First-principles data

According to OFR2, FeIn<sub>7</sub>P<sub>8</sub> in Fmm2, #42 (close pair) (remark: doubtful: it includes the strain energy of another functional's geometry) has a pair binding energy (negative = bound) of 0.127 eV. At the r²SCAN+D3(BJ) level, Se<sub>18</sub>S<sub>8</sub>I in C2, #5 (middle pair) shows a pair binding energy (negative = bound) of -0.316 eV. According to optB88-vdW, Sc3Al3SiN5 in Cm (close pair) (remark: doubtful: it includes the strain energy of another functional's geometry) has a pair binding energy (negative = bound) of -4.716 eV. According to HSE06, ScMg<sub>11</sub>B<sub>4</sub>N<sub>12</sub> in Cm, #8 (close pair) (remark: doubtful: it includes the strain energy of another functional's geometry) has a pair binding energy (negative = bound) of -0.365 eV. At the PET-MAD-S 1.6 (machine-learned potential) level, Cu<sub>22</sub>Zn<sub>2</sub>Zr<sub>3</sub>Mg<sub>9</sub> in P31m, #157 (middle pair) shows a pair binding energy (negative = bound) of 0.128 eV. At the PBEsol level, Ag<sub>4</sub>Na<sub>2</sub>SrK<sub>5</sub>As<sub>4</sub> in P1, #1 (far pair) (remark: doubtful: the reference from which the result counts may be unsound) shows a pair binding energy (negative = bound) of 0.064 eV. According to PBEsol, BeMg<sub>7</sub>C<sub>16</sub> in Immm, #71 (middle pair) has a pair binding energy (negative = bound) of -0.264 eV. At the r²SCAN+rVV10 level, Mo4Cr2S4AsSe7 in Cm (middle pair) (remark: doubtful: the cells may differ in a second way, such as a distortion that only some of them made, so their differences needn't come from the stated change) shows a pair binding energy (negative = bound) of -0.424 eV. At the r²SCAN+rVV10 level, Co<sub>7</sub>MnIr<sub>4</sub>W<sub>4</sub> in Cm, #8 (far pair) (remark: doubtful: it includes the strain energy of another functional's geometry) shows a pair binding energy (negative = bound) of 0.007 eV. According to r²SCAN+D4, Bi<sub>3</sub>Sb<sub>3</sub>O<sub>3</sub>AsS<sub>5</sub> in Cm, #8 (close pair) (remark: doubtful: the cells may differ in a second way, such as a distortion that only some of them made, so their differences needn't come from the stated change) has a pair binding energy (negative = bound) of -0.105 eV. According to PBEsol, Zr<sub>6</sub>Si<sub>2</sub>O<sub>15</sub>F in P1, #1 (middle pair) has a pair binding energy (negative = bound) of -0.020 eV. At the HSE06 level, BiAg<sub>6</sub>La<sub>6</sub>Sb<sub>5</sub> in Cmc2<sub>1</sub>, #36 (far pair) (remark: doubtful: it includes the strain energy of another functional's geometry) shows a pair binding energy (negative = bound) of -0.011 eV. According to MS0, AlSc<sub>2</sub>Y<sub>3</sub>PN<sub>5</sub> in P1, #1 (far pair) (remark: doubtful: it includes the strain energy of another functional's geometry) has a pair binding energy (negative = bound) of 0.366 eV. At the PBEsol level, W<sub>2</sub>Ir<sub>2</sub>PO<sub>9</sub> in Pm, #6 (middle pair) (remark: doubtful) shows a pair binding energy (negative = bound) of -0.680 eV. At the MS-PBEl level, Pd<sub>2</sub>Hf<sub>2</sub>Te<sub>7</sub>Cl in Cm, #8 (far pair) (remark: doubtful: it includes the strain energy of another functional's geometry) shows a pair binding energy (negative = bound) of -0.788 eV. According to PET-MAD-S 1.6 (machine-learned potential), LuIn8As9 in Cm (close pair) has a pair binding energy (negative = bound) of -0.037 eV. According to CHGNet 0.3.0+D3(BJ) (machine-learned potential), Pt<sub>7</sub>MoN<sub>16</sub> in P-1, #2 (far pair) has a pair binding energy (negative = bound) of -0.030 eV. According to SOGGA, La3Zn8GaIn3 in P-1 (middle pair) (remark: doubtful: it includes the strain energy of another functional's geometry) has a pair binding energy (negative = bound) of 0.033 eV. According to HSE06, PbCu<sub>6</sub>Pt<sub>2</sub>Sr<sub>4</sub>As<sub>7</sub> in Cm, #8 (middle pair) (remark: doubtful: it includes the strain energy of another functional's geometry) has a pair binding energy (negative = bound) of -0.028 eV. According to HSE12+SOC, Ir<sub>6</sub>MoTa<sub>5</sub> in Cm, #8 (middle pair) (remark: doubtful: it includes the strain energy of another functional's geometry) has a pair binding energy (negative = bound) of 0.108 eV. At the PBEsol level, In<sub>5</sub>Cu<sub>10</sub>B<sub>5</sub>Se<sub>18</sub>Br<sub>2</sub> in P1, #1 (far pair) shows a pair binding energy (negative = bound) of -0.832 eV. At the r2SCAN level, ordered Hf<sub>1.5</sub>Zr<sub>6.5</sub>WP<sub>9</sub> in C2, #5 (far pair) (remark: doubtful: the cell, or its vacuum, may be too small for this result) shows a pair binding energy (negative = bound) of 0.169 eV. At the LDA level, Cs6Na3Ir3O2Cl16 in P1 (middle pair) (remark: doubtful: it includes the strain energy of another functional's geometry) shows a pair binding energy (negative = bound) of -0.080 eV. At the MACE-MPA-0 (machine-learned potential) level, HfZr5Al6 in Imm2 (close pair) shows a pair binding energy (negative = bound) of -0.011 eV.